DFT results

With DFT-r2SCAN, we obtain for RbKPdC2 [P3m1] a formation enthalpy of -0.10 eV/atom.

With OFR2, we obtain for Ti3ReNi2 [P4/mmm] a formation enthalpy of -0.43 eV/atom.

Calculations on Cd3PBrI2 [Pm, no. 6] with MACE-MPA-0+D3(BJ) (machine-learned potential) yield a formation enthalpy of -0.62 eV/atom.

Calculations on CuY2Te [R3m, no. 160] with DFT-PBEsol yield a formation enthalpy of -0.70 eV/atom.